With HSE06, as a correction to r2SCAN+rVV10, we obtain for the VAsO4 (010) surface (space group No. 60) (remark: a learned potential puts a cut that couldn't be used 0.06 J/m² lower; the crystal distorts in a learned potential) an ionisation energy by HSE06 of 9.13 eV and an electron affinity by HSE06 of 5.29 eV.
With HSE06, as a correction to r2SCAN+rVV10, we obtain for the BeCu2GeTe4 (102) surface (space group No. 82) an ionisation energy by HSE06 of 5.45 eV and an electron affinity by HSE06 of 4.59 eV.
Calculations on the defect chalcopyrite Ga2ZnTe4 (102) surface (space group No. 82) with HSE06, as a correction to r2SCAN+rVV10 yield an ionisation energy by HSE06 of 5.58 eV and an electron affinity by HSE06 at the most stable face of 3.93 eV.
With HSE06, as a correction to r2SCAN+rVV10, we obtain for the Sn2KCsO3 (0001) surface (space group No. 166) (remark: the crystal distorts in a learned potential) an ionisation energy by HSE06 of 2.64 eV and an electron affinity by HSE06 of 1.00 eV.